Simulation summary

formula & space group & system & method & result & experimental value \\
\hline
ordered PdIn₁.₅Al₀.₅ & Cmmm & - & PBEsol & density 7.951 g/cm^3; mean NN distance 2.643 Å; a 8.823 Å; length of lattice vector b 12.49 Å; unit cell dimension c 4.430 Å; average nearest-neighbor distance at the 8-coordinate Pd site 2.708 Å & - \\
CsPbI₃ & Pm-3m & - & PBEsol & density 4.929 g/cm^3; mean NN distance 3.378 Å; a 6.239 Å; average nearest-neighbor distance at the 2-coordinate I site 3.119 Å & a = 6.289 Å (cubic perovskite) \\
zinc-blende GaP & F-43m & - & r2SCAN & density 4.135 g/cm^3; mean NN distance 2.359 Å; a 5.449 Å; average nearest-neighbor distance at the 4-coordinate Ga site 2.359 Å & density 4.1 g/cm³ (cubic, 293 K), a = 5.45 Å (300 K) \\
In4AsN3 & P-43m & -0.75% uniaxial strain along [001] & PBE & density 6.343 g/cm^3; mean NN distance 2.277 Å; minimum first-shell coordination distance d_min of As 2.517 Å; maximum first-shell bond length around arsenic 2.517 Å; ⟨ε⊥⟩ 0.281 % & - \\
FeAs & F-43m & - & LDA & density 6.477 g/cm^3; mean NN distance 2.216 Å; a 5.118 Å; average nearest-neighbor distance at the 4-coordinate As site 2.216 Å & FeAs (Pnma): density 7.86 g/cm³ \\
C & R-3m & initial structure: R-3m, variant 2 & rVV10 & density 2.195 g/cm^3; mean NN distance 1.426 Å; a 2.470 Å; unit cell dimension c 20.63 Å; shortest C nearest-neighbor distance 1.426 Å & C (phase not stated): density 3.5 g/cm³ (293 K, higher of two allotrope values) \\
In₄GaSbAs₄ & I4mm & - & PBE & density 6.381 g/cm^3; mean NN distance 2.753 Å; a 3.999 Å; unit cell dimension c 30.93 Å; average nearest-neighbor distance at the 6-coordinate Sb site 3.140 Å & - \\
cubic perovskite SrNbO₃ & Pm-3m & -0.75% biaxial strain parallel to (110) & PBEsol & density 5.894 g/cm^3; mean NN distance 2.165 Å; minimum first-shell coordination distance d_min of O 1.994 Å; maximum first-shell bond length around oxygen 2.009 Å; ε⊥ (normal to the (110) plane) 0.686 % & - \\